DFT results

B3LYP-D4/C-PCM with no outer waters gives [Fe(C5H7O2)(H2O)4]+ in aqueous media (octahedral, quintet, ligand bound by 2 carbonyl O; ligand, in any protonation state: acetylacetonate) a shortest bond length from Fe to the ligand's carbonyl O of 2.035 Å, a longest bond length from Fe to the ligand's carbonyl O of 2.040 Å, a shortest Fe–OH2 bond length of 2.182 angstrom and a d_max(Fe–OH2) of 2.205 angstrom. transition-state theory on HSE06-D3(BJ)//r2SCAN+rVV10 with a ωB97M-V cluster correction predicts that the reaction Si2H6(g) → SiH3* + SiH3* (dissociative adsorption; SiH3 goes to the Si atom and SiH3 to the Ga atom) at the two atoms of one dimer (bare Si and bare Ga) on Si(001)-(2×1) with all other surface sites capped by H (surface supercell of 2.36 nm²) (remark: r2SCAN+rVV10 missed its lab check on barriers) has a log10 r (r in s⁻¹ per free site), from the gas phase at 1 Torr and 400 °C of 0.9, a log10 r (r in s⁻¹ per free site), from the gas phase at 1 Torr and 600 °C of 1.2, a log10 r (r in s⁻¹ per free site), from the gas phase at 1 Torr and 800 °C of 1.5, a log10 r (r in s⁻¹ per free site), from the gas phase at 1 Torr and 1000 °C of 1.8, a log10 k_ads→TS (k in s⁻¹) at 400 °C of 7.7 and a log10 k_ads→TS (k in s⁻¹) at 600 °C of 8.8. GGA-PBEsol predicts that wurtzite AlN with Ge on 6.25% of the cation sites and compensating vacancies on 2.08% of the cation sites (stress-free, one quasi-random Al44Ge3N48 cell) (remark: the same calculation in r2SCAN+rVV10 missed its lab check) has an ε_xx^∞ (x ⊥ c) of 4.63 and a high-frequency relative permittivity ε_∞ along c of 4.86. r2SCAN+rVV10 gives H2S/H(1 ML, fcc)/Ru(0001) (adsorbed without dissociation, 0.99/nm²) a sum of the net atomic Bader charges over the adsorbate of 0.02 e and a ΔΦ_ads of 0.03 eV.